Simulation summary

With r2SCAN+rVV10, we obtain for Li2HgOBr2 (Cmc21) a density ρ of 5.17 g/cm^3, an energy above the convex hull of competing phases of -10 meV per atom and an energy of cohesion of 2.98 eV per atom.
Calculations on Rb3TbF6 (rubidium terbium fluoride) (I4/m) with r²SCAN (remark: without LO-TO splitting) yield a highest-frequency Γ mode without LO–TO splitting of 481 cm-1.
With PBEsol, quasi-harmonic to first order, we obtain for TbTl intermetallic (P4/mmm) a mean linear thermal expansivity at room temperature calculated with the PBEsol functional of 16.7 ×10⁻⁶ K⁻¹, a linear thermal expansivity α averaged from 300 K to 1000 K using the PBEsol functional of 16.9 ×10⁻⁶ K⁻¹, a PBEsol Grüneisen parameter γ at room temperature of 1.91 and a (∂P/∂T)_V at room temperature from PBEsol of 3.06 MPa/K.
Calculations on K2Zr(BO3)2 (R-3m) with a calculation of effective masses (r2SCAN on HSE06's structure, without spin-orbit coupling) yield a lowest hole effective mass in any crystal direction of 1.24 mₑ, a hole effective mass in the heaviest direction of 49.03 mₑ, a splitting between the top two valence bands at the VBM of 0.38 eV, a minimum same-k energy spacing from the lowest conduction band to the next near the conduction band minimum in r²SCAN of 0.72 eV and a minimum energy spacing between the highest and second-highest valence bands near the band edge of 0.32 eV.